Compound & Symmetry & Case & Theory & Result \\
\hline
C$_2$CaO$_4$ & #53 & - & r2SCAN & bulk modulus B$_0$ 52 GPa \\
Fe$_2$Li$_6$O$_7$ & #2 & - & r2SCAN+U & magnetic moment per atom 0.00 μ_B/atom \\
Cd$_5$SSe$_4$ & #156 & - & DD-RSH-CAM with spin-orbit coupling & computed E$_g$^dir − E$_g$ (DD-RSH-CAM) 0.00 eV \\
AlFe$_2$O$_7$Sr$_2$Y & #46 & - & r2SCAN+U & ρ$_{calc}$ 4.91 g/cm3; decomposition energy (negative if stable) 62 meV per atom \\
Sr2IrGa & R3m & - & r2SCAN & ω$_p$,mid/ω$_p$,max (principal values) 1; fraction of incident solar radiation absorbed by a flat surface 44 %; visible light transmittance of a film 10 nm thick 35 %; −Re(ε)/Im(ε) at a wavelength of 633 nm 0.02; power reflection coefficient at 633 nm 40 %; ΔR between polarizations at 633 nm 27 points \\
TiSnO4 & Cmmm & - & r2SCAN+rVV10 & volume 11.2 Å3/atom \\
BaGaGe(10$\bar{1}$3) slab & #194 & - & r2SCAN & surface energy γ 0.61 J/m2 \\
O$_{11}$Sb$_4$Sr(10$\bar{1}$0) slab & #182 & - & r2SCAN & surface energy γ 1.25 J/m2 \\
AlNV$_2$ & #194 & gap: HSE06 & Meep, on PBEsol & best focus (BF) difference between two pitches on the photomask 8.1 nm; dense-line contrast of the mask 92.9 % \\
K$_2$Mg$_3$S$_4$ & #13 & - & r2SCAN & bulk modulus B$_0$ 26 GPa \\
BSc$_4$Se$_3$(201) slab & #65 & - & r2SCAN & surface energy γ 0.68 J/m2 \\
AlAuO$_2$(01$\bar{1}$2) slab & #166 & - & r2SCAN & E$_{vac}$ − E$_{VBM}$ 4.72 eV \\